1. amorphous Sb26Sn8Se66: r2SCAN (remark: a learned potential made the glass) static dielectric constant 26.8